According to PBE+D3(BJ), trigonal HfZrS2Se2 (P-3m1) (uniaxial strain ∥ [1-100]: +3%) (remark: without LO-TO splitting) has a highest Γ-point phonon frequency of 318 cm⁻¹.

At the DFT (PBE) level, rorisite (CaFCl) (P4/nmm) (+2.4% biaxial strain in the (100) plane) (remark: doubtful) shows a hole eff. mass (directional harmonic avg.) of 5.861 mₑ.

According to r2SCAN meta-GGA, CsCl-type CsH has an electron effective mass m* of 0.39 mₑ.

According to HSEsol, hexagonal ScIn2GaO6 (P-6m2) has a theoretical lowest direct bandgap of 3.257 eV.